a single Cu adatom on one layer of pseudomorphic Co on Cu(100)
functional: PBEsol
remark: not checked against measurements; the added element's arrangement is assumed
adatom migration barrier for hopping in the most favourable direction: 0.608 eV
E<sub>a</sub> for exchange with a surface atom: 0.359 eV